DFT results

TM run on monoclinic MgCd₂Te₃ [No. 8], ordered variant in Imm2 (remark: doubtful: it includes the strain energy of another functional's geometry) finished: energy relative to the Cc ordering = -0.041 meV/atom